Calculated properties

Crystal; Symmetry; System; Method; V/N [Å3/atom]
Br4P4V5; Cm; biaxial ε_∥ = +1%, (001) plane; PBE; 19.1
AlNbO4 (aluminium niobate); Pbcn; -; r2SCAN; 10.0
BiS2Sb3Te4; Cm; ε_[100] = -0.8%, uniaxial; PET-MAD-S 1.6+D3(BJ) (machine-learned potential); 30.2
AlAs4Ga3; R3m; -; PET-MAD-S 1.6 (machine-learned potential); 22.8
AlBN2; P-4m2; biaxial ε_∥ = -3.6%, (001) plane; PBEsol; 7.7
Ge2Pd2ScTa; R3m; -; BLYP; 19.6
Eu2O6TaTm; Fm-3m; -; PBE+U; 14.5
Al2ClGa2La3; Cm; ε_[010] = +1.6%, uniaxial; MACE-MPA-0 (machine-learned potential); 25.0